Computed values

## amorphous-phase InGaZnO4, O atom (neighbours Ga at 1.84 Å (which has 4 O), Zn at 2.00 Å (4 O), In at 2.09 Å (4 O); 2.84 Å from the defect) at an O vacancy (charge +1; the missing O was bonded to 2 In and 1 Ga; nearest metals In at 1.7 Å, Ga at 1.9 Å, In at 2.3 Å, Ga at 3.7 Å and Ga at 3.7 Å)
LAK on r²SCAN geometries results
remark: not checked against measurements; a learned potential made the glass; this form is never the stable one in HSE06
isotropic ¹⁷O hyperfine constant a_iso: -20.0 MHz
¹⁷O hyperfine tensor eigenvalue closest to zero: -11.4 MHz
¹⁷O hyperfine tensor eigenvalue of second-largest magnitude: -11.7 MHz
¹⁷O hyperfine tensor eigenvalue of greatest magnitude: -36.9 MHz